Simulation summary

a germanium dangling bond with three silicon neighbors near the interface between SiO2 and relaxed Si0.75Ge0.25(001) (0.6 Å from interface 2 on the Si0.75Ge0.25 side) was studied in r²SCAN (remark: one site in one model; shallow levels aren't counted), where its lowest-energy charge state with the Fermi level at the Si0.75Ge0.25 valence band edge equals 0.00 e and its charge state with the lowest formation energy for E_F at the CBM of Si0.75Ge0.25 equals -1 e.